Calculated properties

PBE+U run on NaFeCrO₄ (P4₃22, No. 95) finished: formation energy = -1.84 eV/atom
PET-MAD-S 1.6 (machine-learned potential) run on TaNbN₂ (P-6, No. 174), +3% biaxial strain parallel to (0001) finished: volume = 12.1 Å³/atom
PBE run on KNaPt4Se3S3 (Cm), -1.6% biaxial strain in the (001) plane finished: lattice constant a = 12.51 Å, lattice constant b = 7.205 Å, lattice constant c = 7.656 Å, density = 6.827 g/cm³, mean distance to the nearest neighbour = 2.511 Å, shortest distance from Na to its first shell of neighbours = 3.044 Å
PW91 run on Ba₂LaNbO₆ (C2/m, No. 12), -3.6% (001) biaxial strain, out-of-plane dimension fixed (remark: doubtful) finished: hole mass (harmonic mean over directions) = 2.410 m_e